Simulation summary

| Formula | Case | Functional | Remark | Result |
|---|---|---|---|---|
| amorphous Si28B6P4O75 (BPSG, 3 B : 2 P : 14 Si) | reaction B-O + H2O → B-OH + H-O of one molecule with one B-O bond, lowest value found among bonds of this type | r2SCAN on r2SCAN+rVV10 geometries | barely checked against measurements; the glass is a bond-switching model; probably about 0.2 eV too low, to judge by coupled cluster on molecules | energy of the transition state with respect to the separated reactants (free molecule and glass) 0.46 eV |
| native oxide of Co metal (wurtzite CoO(0001) model, 5.7 bridging OH groups per nm²) | reaction O-H* + Ru(EtCp)2 → O-Ru(EtCp)* + EtCpH (Ru(EtCp)2 = bis(ethylcyclopentadienyl)ruthenium) at a full inhibitor layer of acetylacetone (enol) (bound by Hacac + OH* → C5H7O2* + H2O; 2.8 per nm²), less one molecule per cell,, 1.40 nm² of surface per supercell | optB88-vdW//r2SCAN+rVV10 | not checked against measurements; an unconfirmed saddle; other bonds change too; this method nearly closes the oxide's gap | transition-state energy relative to the separated reactants 1.64 eV; reaction barrier from the adsorbed state 2.66 eV; E_TS(inhibited) − E_TS(uninhibited), each at its best site 1.01 eV |
| clean Ru(0001) surface | reaction Hf(NEtMe)4 → C12H31HfN4* + H* (by C-H scission; Hf(NEtMe)4 = tetrakis(ethylmethylamido)hafnium) at a full inhibitor layer of aniline (bound by aniline → C6H6N* + ½ H2; 1.9 per nm²), less one molecule per cell,, 1.57 nm² of surface per supercell | r2SCAN+rVV10 | not checked against measurements | transition-state energy relative to the separated reactants -2.57 eV; reaction barrier from the adsorbed state 0.55 eV; E_TS(inhibited) − E_TS(uninhibited), each at its best site 0.89 eV; final-state energy with products adsorbed, relative to reactants at infinite separation -3.30 eV |
| fluorosilicate glass (SiOF) with 7% F (modelled as Si36F8O68) | reaction Si-F + HCl → Si-Cl + HF of one molecule with one Si-F bond, lowest found in a search over such bonds | r2SCAN on r2SCAN+rVV10 geometries | barely checked against measurements; the glass is a bond-switching model; probably about 0.2 eV too low, to judge by coupled cluster on molecules | energy of the transition state with respect to the separated reactants (free molecule and glass) 1.67 eV |
| amorphous SiO2 with 4.1 OH per 100 Å² of surface | reaction O-H* + RuCpEt(CO)2 → O-RuEt(CO)2* + CpH (RuCpEt(CO)2 = dicarbonyl(cyclopentadienyl)(ethyl)ruthenium) at a full inhibitor layer of (dimethylamino)trimethylsilane (bound by SiMe3(NMe2) + H* → SiC3H9* + C2H7N; 2.8 per nm²), less one molecule per cell,, 1.45 nm² of surface per supercell | rev-vdW-DF2//r2SCAN+rVV10 | not checked against measurements; one patch of a glass that a learned potential made; the slab has a lower form | transition-state energy relative to the separated reactants 1.22 eV; reaction barrier from the adsorbed state 1.89 eV; E_TS(inhibited) − E_TS(uninhibited), each at its best site 0.78 eV; final-state energy with products adsorbed, relative to reactants at infinite separation 0.82 eV; ΔE_r for non-interacting reactants going to non-interacting products 1.51 eV |
| hydroxylated monoclinic ZrO2(-111), with 4.5 bridging OH per nm² | reaction [C4H10O3P]H* + MoO2Cl2 → [C4H10O3P]MoO2Cl* + HCl at a full inhibitor layer of butylphosphonic acid (bound by BuPO3H2 + OH* → PC4H10O3* + H2O; 4.5 per nm²), 1.33 nm² cell | HSE06-D3(BJ)//r2SCAN+rVV10 | not checked against measurements; an unconfirmed saddle; the reference layer relaxed to a lower form | transition-state energy relative to the separated reactants 0.26 eV; reaction barrier from the adsorbed state 0.87 eV |
| a-Si3N4 with an areal density of 4.3 per nm² for NH2 and 4.3 per nm² for NH | reaction [C2H3O2]* + HfCp2Me2 → Me* + [C2H3O2]Hf(C5H5)2Me (HfCp2Me2 = bis(cyclopentadienyl)dimethylhafnium) at a full inhibitor layer of acetic acid (bound by AcOH + NH2* → C2H3O2* + NH3; 4.3 per nm²), less one molecule per cell,, 1.16 nm² of surface per supercell | ωB97M-V//r2SCAN+rVV10 | not checked against measurements; its edge-sharing tetrahedra may be unusually reactive; one patch of a glass that a learned potential made; the slab has a lower form | transition-state energy relative to the separated reactants 1.20 eV; reaction barrier from the adsorbed state 2.26 eV; final-state energy with products adsorbed, relative to reactants at infinite separation -1.54 eV; ΔE_r for non-interacting reactants going to non-interacting products -0.75 eV |
| amorphous Ta2O5 with 4.7 OH per nm² | reaction O-[C3H9Si]* + MoO2Cl2 → O-MoOCl2(O[C3H9Si])* at a full inhibitor layer of (dimethylamino)trimethylsilane (bound by SiMe3(NMe2) + H* → SiC3H9* + C2H7N; 3.9 per nm²), 1.27 nm² cell | optB88-vdW//r2SCAN+rVV10 | not checked against measurements; one patch of a glass that a learned potential made; the slab has a lower form | transition-state energy relative to the separated reactants 1.89 eV; reaction barrier from the adsorbed state 2.42 eV; final-state energy with products adsorbed, relative to reactants at infinite separation 0.38 eV |
| bare TiSi2(001) in the C54 phase | reaction RuCp2 → C10H9Ru* + H* (by C-H scission, with further changes of bonds; RuCp2 = bis(cyclopentadienyl)ruthenium), 1.57 nm² of surface per supercell | rev-vdW-DF2//r2SCAN+rVV10 | r2SCAN+rVV10 missed its lab check on barriers; a higher saddle may lie on the way; other bonds change too; the slab has a lower form | transition-state energy relative to the separated reactants -1.81 eV |
| amorphous HfO2 with 6.7 OH per 100 Å² of surface | reaction [C2H5O]* + MoCl5 → Cl* + [C2H5O]MoCl4 at a full inhibitor layer of ethanol (bound by EtOH + OH* → C2H5O* + H2O; 5.9 per nm²), 1.19 nm² of surface per supercell | r2SCAN+rVV10 | not checked against measurements; an unconfirmed saddle; one patch of a glass that a learned potential made | transition-state energy relative to the separated reactants 0.37 eV; reaction barrier from the adsorbed state 1.06 eV |
| hydrogenated amorphous silicon carbide (SiC:H) with 42% H (modelled as Si40C44H60) | reaction Si-Si + HCl → Si-Cl + H-Si of one molecule with one Si-Si bond, at one 2.4 Å bond picked as typical, with the attacked Si bonded to 1 H, 1 C and 2 Si, and the leaving Si to 3 C and 1 Si at angles of 89°, 111° and 119° to the bond | r2SCAN+rVV10 | barely checked against measurements; the glass is a bond-switching model; other bonds change too; probably about 0.2 eV too low, to judge by coupled cluster on molecules; the highest of 2 saddles | energy of the transition state with respect to the separated reactants (free molecule and glass) 1.32 eV; energy barrier relative to the most stable pre-reaction complex at the bond 1.53 eV |
| OSG network (SiCOH) of composition Si27C18O45H54 with 1.5 silicon atoms per CH3 group | reaction Si-O + HBr → Si-Br + H-O of one molecule with one Si-O bond, one site picked for a low-lying TS, d(Si–O) = 1.63 Å, ∠Si–O–Si = 140°, attacked Si bound to 3 O + 1 C, leaving O to 2 Si | r2SCAN+rVV10 | barely checked against measurements; the glass is a bond-switching model; probably about 0.2 eV too low, to judge by coupled cluster on molecules | energy of the transition state with respect to the separated reactants (free molecule and glass) 0.80 eV; energy barrier relative to the most stable pre-reaction complex at the bond 1.19 eV |
| model native oxide of Cu: Cu2O(100), bridging OH coverage 5.6 per nm² | reaction O-H* + Ru(tmm)(CO)3 → O-Ru(CO)3(tmm·H)* (Ru(tmm)(CO)3 = tricarbonyl(trimethylenemethane)ruthenium) at a full inhibitor layer of acetylacetone (enol) (bound by Hacac + OH* → C5H7O2* + H2O; 2.8 per nm²), 1.43 nm² of surface per supercell | r2SCAN+rVV10 | not checked against measurements; a higher saddle may lie on the way; from a constrained structure, not a true saddle; the true top may be higher | transition-state energy relative to the separated reactants 2.31 eV; reaction barrier from the adsorbed state 2.73 eV; E_TS(inhibited) − E_TS(uninhibited), each at its best site 2.12 eV |
| disordered RuO2/Ru(0001) with 3.8 OH nm⁻², a stand-in for ruthenium's native oxide | reaction O-H* + RuO4 → O-RuO3(OH)*, 1.57 nm² of surface per supercell | r2SCAN+rVV10 | this method missed its lab check on barriers; one patch of a glass that a learned potential made | transition-state energy relative to the separated reactants -1.80 eV |
| clean Mo(110) surface | reaction C2H5O* + H2O → EtOH + OH* at a full inhibitor layer of ethanol (bound by EtOH → C2H5O* + ½ H2; 5.9 per nm²), 1.54 nm² of surface per supercell | rev-vdW-DF2//r2SCAN+rVV10 | r2SCAN+rVV10 missed its lab check on layers' densities and losses; a barrierless path may exist; the reference surface relaxed to a lower form | transition-state energy relative to the separated reactants -0.46 eV |
| clean Co(0001) surface | reaction Mo(C6H6)2 → C12H11Mo* + H* (by C-H scission), 0.84 nm² of surface per supercell | r2SCAN+rVV10 | this method missed its lab check on barriers; a higher saddle may lie on the way; a structure isn't fully relaxed; crowded by its periodic images | transition-state energy relative to the separated reactants -1.42 eV |